{"formula": "an isolated pair of neutral Fe atoms", "case": "lowest electronic state found, relative to the separate atoms", "xc": "scalar-relativistic r²SCAN", "remark": "not checked against measurements", "interaction energy (0.6 Å apart) [eV]": 559.9, "interaction energy (0.7 Å apart) [eV]": 301.4, "interaction energy (0.8 Å apart) [eV]": 171.0, "interaction energy (0.9 Å apart) [eV]": 98.42, "interaction energy (1 Å apart) [eV]": 55.74, "interaction energy (1.1 Å apart) [eV]": 30.90}
{"formula": "otherwise H-covered Si(001)-2×1", "case": "reaction Cl* + H* → HCl(g) (recombinative desorption) with one atom from each of two neighbouring top atoms that aren't dimerised (SiH-Cl and GeH-H), 2.36 nm² cell", "xc": "rev-vdW-DF2//r²SCAN+rVV10", "remark": "r2SCAN+rVV10 missed its lab check on barriers; a lower path may exist", "activation barrier [eV]": 1.82, "reverse barrier (from the adsorbed products) [eV]": 1.23}
{"formula": "low-density a-InGaZnO4 model with ρ = 4.75 g·cm⁻³", "case": "Zn atom (bonded to 3 O; 3.33 Å from the defect) at an O vacancy (charge 0; the missing O was bonded to 3 In; nearest metals In at 1.9 Å, In at 2.0 Å, In at 3.0 Å, Zn at 3.3 Å and In at 3.6 Å)", "xc": "r²SCAN", "remark": "such values missed their lab check; a learned potential made the glass", "quadrupole coupling C_Q of ⁶⁷Zn [MHz]": 54.2, "field-gradient asymmetry η": 0.35}
{"formula": "Fe-for-Al substitution at the (10-10) 180° domain wall of wurtzite-structure AlN", "case": "zigzag-type IDB*, defect charge state 0, defect coverage of one per 93 Å² of wall, planar wall displacement", "xc": "PBEsol on r²SCAN+rVV10 geometries", "remark": "not checked against measurements", "barrier for the wall to step through the defect (easier direction) [eV]": 2.742, "barrier for the wall to step through the defect (harder direction) [eV]": 2.824, "highest overall climb for the wall to pass the defect (easier direction) [eV]": 2.927, "highest overall climb for the wall to pass the defect (harder direction) [eV]": 2.946, "barrier for the same area of wall without the defect [eV]": 2.868}
{"formula": "GaN(0001) with its top Ga layer fully capped by OH and H2O in a 3:1 ratio", "case": "Cl atom (in ClMoO2; bonded to Mo; accepting an H bond from O) of the adsorbed product of the step O-H* + MoO2Cl2 → O-MoO2Cl* + HCl, surface coverage 0.95 nm⁻²", "xc": "r²SCAN ΔSCF on r²SCAN+rVV10 geometries", "remark": "not checked against measurements; the slab has an unscreened polarization field; the surface is metastable, as it has a lower form; the product may have lower forms", "core-level Cl 2p3/2 binding-energy shift (relative to Cl bonded to Mo in gaseous MoO2Cl2) [eV]": -3.52, "initial-state part of the Cl 2p3/2 shift (relative to Cl bonded to Mo in gaseous MoO2Cl2) [eV]": -2.32, "final-state (screening) part of the Cl 2p3/2 shift (relative to Cl bonded to Mo in gaseous MoO2Cl2) [eV]": -1.20}
{"formula": "bare W(110) slab", "case": "reaction HfCp2Me2 → Hf(C5H5)2Me* + Me* (HfCp2Me2 = bis(cyclopentadienyl)dimethylhafnium) at a full inhibitor layer of pyridine (bound by pyridine → C5H4N* + ½ H2; 4.7 per nm²), 1.48 nm² supercell, gas pressure 10 Pa", "xc": "transition-state theory on optB88-vdW//r²SCAN+rVV10", "remark": "not checked against measurements; a higher saddle may lie on the way; the reference layer relaxed to a lower form; with estimated vibrations", "log10 of the net rate per site in s⁻¹, ignoring competing reactions (150 °C)": -31.3, "log10 of the net rate per site in s⁻¹, ignoring competing reactions (250 °C)": -26.0, "log10 of the net rate per site in s⁻¹, ignoring competing reactions (350 °C)": -22.5}
{"formula": "amorphous HfO2 with 6.7 OH per 100 Å² of surface", "case": "reaction C11H19O2* + H* → Hthd at a full inhibitor layer of 2,2,6,6-tetramethyl-3,5-heptanedione (enol) (bound by Hthd + OH* → C11H19O2* + H2O; 1.7 per nm²), in-plane cell area 1.19 nm²", "xc": "optB88-vdW//r²SCAN+rVV10", "remark": "r2SCAN+rVV10 missed its lab check on layers' densities and losses; one patch of a glass that a learned potential made", "activation barrier [eV]": 1.20, "reaction energy (to the adsorbed products) [eV]": 0.95, "reaction energy (to the separated products) [eV]": 2.26, "desorption energy of the gaseous product [eV]": 1.31}
{"formula": "dissociation of adsorbed MoO2Cl2 into MoO2Cl* and Cl* on Si-terminated t-MoSi2(112) (tetragonal)", "xc": "harmonic transition-state theory on rev-vdW-DF2", "remark": "this method missed its lab check on barriers; the surface itself rearranges", "log10 of the backward rate constant in s⁻¹ (300 °C, per site at unit coverages)": 1.4}